When BaCaAl4O8 (Pm) (-0.75% biaxial strain in the (100) plane) is calculated with HSE06, the calculated smallest direct gap is 6.198 eV, the median energy of the optical transitions is 14.00 eV, the energy relative to the unstrained cell is 1.221 meV/atom and the mean in-plane stress, positive in tension is -2.061 GPa.
When RaCr2Bi2 (I4/mmm, no. 139) (+2% biaxial (110) strain at constant perpendicular cell length) is calculated with r²SCAN, the calculated band gap is 0.00 eV.
When BaLa2SnO6 (R-3) is calculated with r²SCAN, the volume is 16.9 Å³ per atom.
When Y2FePt3Si4 (P-4m2, no. 115) is calculated with HSE06, the lowest optical phonon at the zone centre (negative if imaginary) is 78.04 cm⁻¹.
We ran PBEsol on FeMnPt3Ni (P4mm, no. 99) (at a pressure of 2 GPa) (remark: not the ground state) and found that its lattice constant a is 2.701 Å, its lattice constant c is 10.90 Å, its density is 15.76 g/cm³, its mean distance to the nearest neighbour is 2.626 Å, its shortest distance from Fe to its first shell of neighbours is 2.625 Å and its longest distance from Fe to its first shell of neighbours is 2.701 Å.
When Co4Al3Ni3 (P3m1, no. 156) is calculated with HSE06, the energy of formation is -0.12 eV per atom.
We ran rMS-RPBEl on dhcp Co (P6_3/mmc, no. 194) (spin polarization neglected) and found that its density of states within about 0.4 eV of the Fermi level is 2.084 states/eV per atom.
We ran HSE06 on Ru2CoNi4 (Imm2) and found that its density of states within about 0.2 eV of the Fermi level is 0.430 states/eV per atom, its spin polarisation near the Fermi level is -24.59 % and its largest spin moment on one atom is 2.109 μB.